{"compound": "Ir4InSn6", "space_group": "No. 121", "method": "r2SCAN", "450 nm reflectance [%]": 45, "550 nm reflectance [%]": 42, "633 nm reflectance [%]": 40, "650 nm reflectance [%]": 40}
{"compound": "V4W3Fe", "space_group": "No. 123", "method": "r2SCAN", "DOS at the Fermi level (SOC included) [per eV per atom]": 0.53, "atomization energy per atom with SOC [eV atom⁻¹]": 5.80}
{"compound": "Cs3Mn2O4", "space_group": "P21/c", "method": "r²SCAN+U", "electron effective mass along b [m₀]": 42}
{"compound": "Cs2RbZrOF5", "space_group": "No. 107", "method": "HSE06", "computed lowest direct bandgap [eV]": 6.40, "bandgap calculated with spin–orbit coupling (SOC) [eV]": 6.40}
{"compound": "La8P3Te4Se", "space_group": "No. 166", "method": "r²SCAN+rVV10", "interband imaginary permittivity ε″ at 3 eV": 5.1, "interband imaginary permittivity ε″ at 5 eV": 8.8}
{"compound": "LaTmS3", "space_group": "No. 11", "method": "r2SCAN", "mean Bader basin volume V_Bader of La [Å³]": 20.4, "mean Bader basin volume V_Bader of Tm [Å³]": 14.5, "mean Bader basin volume V_Bader of S [Å³]": 27.3}
{"compound": "KLiSe", "space_group": "No. 129", "method": "r²SCAN shifted to the HSE06 gap", "RI (long-wavelength limit)": 1.97, "optical dielectric constant": 3.88, "real part of the complex refractive index at 589 nm": 2.05, "optical anisotropy Δn in the long-wavelength limit": 0.013, "589 nm birefringence": 0.017, "ν_d": 16}
{"compound": "Ag2Mn(BO3)2", "space_group": "No. 148", "method": "r²SCAN+U", "incompressibility [GPa]": 129}
{"compound": "Ag(C4H4N2)(NO2)", "space_group": "C2/c", "method": "r²SCAN+rVV10", "linear pressure coefficient of E_g [meV/GPa]": 42.6, "computed dE_g/d ln V [eV]": -0.88, "computed a_V (lowest direct gap) [eV]": -0.88, "bulk modulus of elasticity [GPa]": 20.8}
{"compound": "Ni9InAl2", "space_group": "P4/mmm", "method": "r2SCAN", "optical absorption per unit volume of a small spherical particle in water between 400 and 700 nm [μm²/μm³]": 18, "optical absorption per unit volume of a small spherical particle in water between 700 and 1350 nm [μm²/μm³]": 3.2}
{"compound": "La3V2N6", "space_group": "No. 139", "method": "r2SCAN", "interband imaginary permittivity ε″ at 0.5 eV": 1.9, "interband imaginary permittivity ε″ at 0.75 eV": 4.0, "interband imaginary permittivity ε″ at 1 eV": 3.0, "interband imaginary permittivity ε″ at 1.25 eV": 2.3, "interband imaginary permittivity ε″ at 1.5 eV": 4.3, "interband imaginary permittivity ε″ at 2 eV": 8.1}
{"compound": "Sr2MgPt3Si4", "space_group": "No. 115", "method": "r2SCAN", "abs(C_Q) for Mg [MHz]": 1.29, "position of the highest-frequency peak in the magnesium NQR spectrum [MHz]": 0.387}
{"compound": "Ba4PtN", "space_group": "C2/m", "method": "r²SCAN+rVV10", "incompressibility [GPa]": 18}
{"compound": "SrAgPaS4", "space_group": "No. 74", "method": "r²SCAN+rVV10", "silver 4d occupation number per atom": 9.8, "DOS-weighted average of E − E_VBM over occupied Ag 4d states [eV]": -3.40, "protactinium 6d occupation number per atom": 2.7, "protactinium 5f occupation number per atom": 1.7, "DOS-weighted average of E − E_VBM over occupied Pa 5f states [eV]": -1.91, "sulfur 3p occupation number per atom": 4.7}
{"compound": "Ba3LaB24", "space_group": "No. 123", "method": "r2SCAN", "interband imaginary permittivity ε″ at 0.5 eV": 0.77, "interband imaginary permittivity ε″ at 0.75 eV": 13, "interband imaginary permittivity ε″ at 1 eV": 4.2, "interband imaginary permittivity ε″ at 1.25 eV": 1.4, "interband imaginary permittivity ε″ at 1.5 eV": 0.60, "interband imaginary permittivity ε″ at 2 eV": 1.3}
{"compound": "Ba3Rh", "space_group": "Cmcm", "method": "r²SCAN+rVV10", "plasma energy [eV]": 2.13, "Fermi-surface rms average of v_F [×10⁵ m/s]": 3.19, "ρλ [×10⁻¹⁶ Ω m²]": 37.3, "lowest Drude plasma frequency [eV]": 1.76, "maximum plasma frequency [eV]": 2.51, "ρλ along the most favorable axis [×10⁻¹⁶ Ω m²]": 27.3}